First-principles data

r2SCAN+rVV10 run on α-cristobalite SiO₂(101) with a single-silanol density of 4.9 × 10^14 cm⁻², etch step (*O)2(*S)SiF + HF(g) + HF(g) → (*O)(*S)SiF2 + *OH + HF(g) (HF breaking the Si-O back bond, with a second HF as the proton's relay; S in place of one of the site's O neighbours), A = 1.63 nm² per surface cell (remark: not checked against measurements) finished: joint adsorption energy of both molecules prior to reaction, with negative values for bound states = -1.36 eV, reaction energy from the separated reactants to the separated products = 0.09 eV, most favorable ΔEr among the sites examined, with reactants and products both at infinite separation = -0.34 eV, final-state energy before desorption, relative to the separated reactants = -0.56 eV